Ag2GeS3 (space group Cmc2_1), neutral Ag vacancy (V(Ag)) by r2SCAN with the RPA's correction → energy of a vacancy of Ag with the RPA's correction 1.22 eV